Computed values

1. the reaction Si3H8* + I* → SiH3SiH2SiH2* + HI* on Si-terminated TiSi(210) (axes b < c < a): optB88-vdW//rev-vdW-DF2 (remark: the same calculation in rev-vdW-DF2 missed its lab check; an adsorbate has partly split) transition-state energy relative to the separately adsorbed reactants 1.24 eV
2. gas-phase dissociative ionization e⁻ + GaCl2(OMe) → GaCl(OMe)⁺ + Cl + 2 e⁻: PBE0-D3(BJ)//ωB97X-D3(BJ) (remark: not checked against measurements) thermochemical threshold at 0 K 11.95 eV
3. the reaction Rh(CH3CH(CH2)CH3)F* → RhF* + CH3CH(CH2)CH3* on Al/Rh-terminated RhAl(110): RPBE//rev-vdW-DF2 (remark: further bonds break past the saddle) activation barrier relative to the adsorbed reactant 0.73 eV
4. an isolated pair of neutral Li and Rh atoms, lowest electronic state found, positive if the Rh end is positive: scalar-relativistic r²SCAN dipole at 1.4 Å internuclear separation -0.47 D, dipole at 1.5 Å internuclear separation -2.50 D, dipole at 1.6 Å internuclear separation -2.58 D, dipole at 1.8 Å internuclear separation -3.25 D, dipole at 2 Å internuclear separation -3.76 D
5. zincite (zinc monoxide), oxygen–zinc divacancy (V_{O}–V_{Zn}), charge 0: r2SCAN (remark: such values missed their lab check, which had only other elements) initial-state contribution to the Zn 2p XPS binding-energy shift from the pristine crystal, averaged over 2 atoms 4.0 Å from the defect centre -0.43 eV
6. N dangling bond (backed by three Ga) with O in place of the N near the interface of Al2SiO5 on GaN(0001), 1.2 Å into the GaN from interface 2, the N face, (000-1), of GaN against Al2SiO5: HSE06 (remark: one site in one model) net magnetic moment (spin only) in charge state +2 0.00 μ_B, nearest-neighbour distance of the O atom (O–Ga), q = +2 1.874 angstrom, IAO charge of the O atom, charge state +2 -0.73 e
7. molybdenum interstitial in amorphous SiOCN with 11% hydrogen, charge +1, mean over cells' lowest sites: r2SCAN (remark: the glass is a bond-switching model) Q_B(Mo) 1.15 e, total spin magnetic moment 3.7 μ_B
8. breakdown of SiH₃CH₃ already adsorbed on copper (111) into CH₃* and SiH₃*: harmonic transition-state theory on RPBE//rev-vdW-DF2 (remark: a lower path, on which other bonds change too, may exist) log10 of the reverse rate constant in s⁻¹ at 300 °C, per site at unit coverages 2.0, log10 of the reaction probability per gas-surface collision at 300 °C -22.0